First-principles data

r2SCAN-D4//ωB97X-D3(BJ) run on dissociation of NiH2 into NiH and H in the gas phase (remark: not checked against measurements; a ground state's spin is unsure) finished: bond dissociation energy at 0 K = 2.21 eV
PBEsol + Boltzmann transport with a constant mean free path run on Ta5Ni4P4 in I4/m, no. 87, r2SCAN lattice parameters and atomic positions (remark: not checked against measurements) finished: transverse orbital magnetoresistance Δρ/ρ (averaged over three axes, with field times mean free path at 100 T nm) = 2.2 %, transverse orbital magnetoresistance Δρ/ρ (averaged over three axes, with field times mean free path at 1000 T nm) = 57 %, longitudinal orbital magnetoresistance Δρ/ρ (averaged over three axes, with field times mean free path at 100 T nm) = 1.0 %, longitudinal orbital magnetoresistance Δρ/ρ (averaged over three axes, with field times mean free path at 1000 T nm) = 19 %